First-principles data

[HSE06+D3(BJ)] InGeTe3 [No. 162]: average volume per atom = 29.6 Å³/atom
[DFT (PBEsol)] NaAgIn2S4 [No. 82]: single-crystal elastic constant C13 = 43.46 GPa, single-crystal elastic constant C33 = 51.97 GPa, single-crystal elastic constant C44 = 17.80 GPa, Poisson's ratio (Voigt–Reuss–Hill average) = 0.383, polycrystalline longitudinal sound velocity = 3.986 km/s, S-wave velocity of the polycrystalline material = 1.734 km/s
[r2SCAN meta-GGA] Ir3Ru [No. 44]: density of states within about 0.4 eV of the Fermi energy = 1.061 states/eV per atom, maximum zone-centre phonon frequency ω_max of the modelled cell = 221.4 cm⁻¹, ΔH_mix from the P63/mmc end members Ru and Ir = -52.99 meV/atom
[DFT (PBEsol)] VSn3 [No. 139]: enthalpy of formation = 0.29 eV atom⁻¹
[DFT (PBEsol)] GeSi7C8 [No. 216]: wavenumber of the lowest-lying optical phonon at the Brillouin zone centre (negative if imaginary) = 201.0 cm⁻¹, relative permittivity ε_r (electronic contribution, averaged over directions) = 7.213, mean phonon thermal conductivity κ_ph at a temperature of 300 K = 197.1 W/m·K, mean κ_lat of the monoisotopic crystal at room temperature = 257.0 W/m·K, zero-frequency electronic refractive index (directional average) = 2.686, birefringence Δn (n_e − n_o) = 0.000
[PET-MAD-S 1.6+D3(BJ) (machine-learned potential)] Hg3BeSeTe3 [No. 25]: average volume per atom = 29.9 Å³/atom
[rev-vdW-DF2] AlPSiS [P3m1]: enthalpy of formation = -0.58 eV atom⁻¹
[r2SCAN meta-GGA] Sc2SnO [R-3m]: resistivity ρ at 300 K = 30.4 uOhm cm